Calculated properties

formula, system, method, remark, result
interstitial oxygen near the interface between HfSiO₄ and Si(001), "0.8 Å into the Si from interface 2, the lower (001) face of Si against HfSiO4, bonded to 2 Si at charge 0, bonded to 1 Hf + 1 Si at charge -2", HSE06, one site in one model, "net spin moment (charge state 0) 0.00 μB; length of the O atom's shortest bond, to Si (charge state 0) 1.614 Å; intrinsic atomic orbital (IAO) charge of the O atom (charge state 0) -0.91 e"
platinum incorporated substitutionally at one lattice site 5.2 Å into ferromagnetic nickel from its (100) surface, -, rev-vdW-DF2, this method missed its lab check on pure metals, "substitution energy (Pt taken from solid Pt, Ni returned to ferromagnetic solid Ni) -0.13 eV"